{"formula": "Mg at the Σ11 (332)[1-10] symmetric tilt grain boundary of fcc Al", "case": "substitutional at the most open Al site, one solute per 1.12 nm²", "xc": "r2SCAN", "remark": "this method missed its lab check", "segregation energy ΔE_seg from a bulk Al substitutional site (negative if bound) [eV]": -0.25}